Calculated properties

[HSE06 ΔSCF on r²SCAN+rVV10 geometries] α-cristobalite SiO2(101) with 4.9 F per nm², Sn atom (bonded to 4 N) of intact adsorbed Sn(NMe2)4, coverage 0.61 per nm² (remark: its lab check passed, but had no case like this; its calibration, in a metal, may not carry over): core-level Sn 3d5/2 binding energy (from the vacuum level of the adsorbate-free surface, calibrated to one measured line) = 492.82 eV